6R-TaSe₂ was studied in r²SCAN+SOC, where its density of states within about 0.4 eV of the Fermi level equals 0.526 states/eV per atom.
Within DFT-LDA, orthorhombic Ge₂Si₇C (Imm2) is found to have a theoretical gap between filled and empty levels of 0.000 eV.
Within DFT (PBEsol), orthorhombic intermetallic Cu₅Al₂Ga (Fmmm) is found to have a density of 7.359 g/cm³, a mean distance to the nearest neighbour of 2.510 Å and a mean distance from Al to its 12 nearest neighbours of 2.644 Å.
Within r2SCAN meta-GGA, rhombohedral Hf₆InN (hafnium indium nitride) (R-3) is found to have a lattice constant a of 8.473 Å and a lattice constant c of 7.584 Å.